Simulation summary

In the lab, SiC (phase not stated) shows a hole mass of 1 m_e.
Task: estimate the r2SCAN, averaged at 300 K, over all directions result for SiC in P6₃.
Answer: mean hole mass 1.16 mₑ

Task: estimate the RPBE result for the (110) surface of Ni2MnGa in Fm-3m.
Answer: adsorption energy of C by RPBE 1.82 eV, adsorption energy of O by RPBE -0.20 eV and adsorption energy of C less that of O by RPBE 2.02 eV

Task: estimate the r2SCAN+rVV10 result for NaTa₄Ni₂₀Cu₄Te₄ in P4/mmm.
Answer: density 9.29 g/cm³, energy above competing phases 18 meV/atom, cohesive energy 5.07 eV/atom and states at Fermi level 0.29 per eV per atom

Task: estimate the DFT (PBEsol) result for a (010) slab of Ta₅CuAu₄ in Cmmm.
Answer: surface energy 1.9 J/m²

Task: estimate the r2SCAN+rVV10 result for Th2CdZnAs2N2 in P4/nmm.
Answer: formation energy -1.3 eV per atom

Q: What does DFT (r2SCAN) give for a (62̄4̄5) slab of Pd₃S₈ in R3̄ (remark: perhaps lowered by a distortion)?
A: The surface energy is 0.4 J/m².

Q: What does BEEF-vdW, on RPBE's structures give for the (100) surface of Cu2NiSn in Pmmn (slab: large)?
A: The adsorption energy of H by BEEF-vdW is -0.23 eV, the adsorption energy of S by BEEF-vdW is -1.21 eV and the adsorption energy of H less that of S by BEEF-vdW is 0.98 eV.

Task: estimate the HSEsol result for Cs₁₅LiPd₈I₁₆Cl₃₂ in C2.
Answer: density 4.24 g/cm³ and energy above competing phases 14 meV/atom

Task: estimate the DFT (PBEsol) result for Ni₆Sn₂C in Fm3̄m.
Answer: net magnetic moment 0.0 μB per atom

Q: What does DFT (r2SCAN) give for a (112̄2) slab of Ba₂GaNbO₆ in P6₃/mmc?
A: The surface energy is 1.2 J/m².

Task: estimate the DFT-LDA result for LuWN₃ in C2/c.
Answer: shear modulus 48 GPa and Young's modulus 119 GPa

Task: estimate the DFT (r2SCAN) result for a (210) slab of BaSrSn₂Se₃S in P2₁.
Answer: surface energy 0.3 J/m²

Task: estimate the HSEsol result for Y₇MoSi₈O₂₈ in P1.
Answer: computed band gap 3.9 eV

Task: estimate the DFT (r2SCAN) result for Ti₂Cu₂GeSi in P4/nmm.
Answer: volume 14 Å³ per atom

Task: estimate the DFT (r2SCAN) result for Ga₁₅BiAs₁₆ in I4̄3m.
Answer: density 5.41 g/cm³ and cohesive energy 3.21 eV/atom

Q: What does DFT (PBEsol) give for Ti₁₃Si₄B₂₂ in Pmmm?
A: The density is 4.51 g/cm³, the energy above competing phases is 34 meV/atom and the states at Fermi level is 0.17 per eV per atom.